gas-phase dissociation ZnEt(NEtMe) → ZnEt + NEtMe by PBE0-D3(BJ)//ωB97X-D3(BJ) (remark: not checked against measurements) -> BDE at 0 K 2.79 eV
HfCl3(NH3) → HfCl3 + NH3 (gas phase) by PBE0-D3(BJ)//ωB97X-D3(BJ) (remark: not checked against measurements) -> BDE at 0 K 1.01 eV
Se(NH2) + H channel of gas-phase SeH(NH2) dissociation by ωB97M-V//ωB97X-D3(BJ) (remark: not checked against measurements) -> BDE at 0 K 2.77 eV
the gas-phase dissociation WBr → W + Br by r2SCAN-D4//ωB97X-D3(BJ) (remark: not checked against measurements; a ground state's spin is unsure) -> BDE at 0 K 3.64 eV
gas-phase dissociation Et2S2 → CH3CH2SSCH2CH2 + H, parent molecule: diethyl disulfide by ωB97M-V//ωB97X-D3(BJ) (remark: not checked against measurements) -> BDE at 0 K 4.26 eV
gas-phase dissociation GaMe2I → GaMe2 + I by ωB97M-V//ωB97X-D3(BJ) (remark: not checked against measurements) -> BDE at 0 K 3.35 eV
gas-phase dissociation HCOOMe → OCH3 + HCO, parent molecule: methyl formate by ωB97M-V//ωB97X-D3(BJ) (remark: not checked against measurements) -> BDE at 0 K 4.20 eV
gas-phase dissociation Se(SiMe3)2 → Se(SiMe3) + SiMe3 by r2SCAN-D4//ωB97X-D3(BJ) (remark: not checked against measurements) -> BDE at 0 K 3.40 eV
WCl2(NH2) → WCl2 + NH2 (gas phase) by ωB97M-V//ωB97X-D3(BJ) (remark: not checked against measurements; a ground state's spin is unsure) -> BDE at 0 K 4.29 eV
gas-phase dissociation BMe(NH2)2 → BMe(NH2) + NH2 by ωB97M-V//ωB97X-D3(BJ) (remark: not checked against measurements) -> BDE at 0 K 5.52 eV
gas-phase dissociation BH(OEt) → B(OEt) + H by r2SCAN-D4//ωB97X-D3(BJ) (remark: not checked against measurements) -> BDE at 0 K 2.63 eV
gas-phase dissociation IrCp(CO)(PH3) → Ir(CO)(PH3) + Cp by PBE0-D3(BJ)//ωB97X-D3(BJ) (remark: not checked against measurements) -> BDE at 0 K 3.89 eV
gas-phase dissociation GaMe2(OAc) → GaMe(OAc) + CH3 by PBE0-D3(BJ)//ωB97X-D3(BJ) (remark: not checked against measurements) -> BDE at 0 K 3.23 eV
CF3CF2C(O)C(CF3)2 + F channel of gas-phase C6F12O dissociation, parent molecule: perfluoro(2-methyl-3-pentanone) by PBE0-D3(BJ)//ωB97X-D3(BJ) (remark: not checked against measurements) -> BDE at 0 K 4.22 eV
the gas-phase dissociation GaMe2(NCO) → GaMe2 + NCO by ωB97M-V//ωB97X-D3(BJ) (remark: not checked against measurements) -> BDE at 0 K 4.66 eV
vapor-phase Al(O2CH) splitting into one aluminum atom and O2CH by PBE0-D3(BJ)//ωB97X-D3(BJ) (remark: not checked against measurements) -> BDE at 0 K 5.15 eV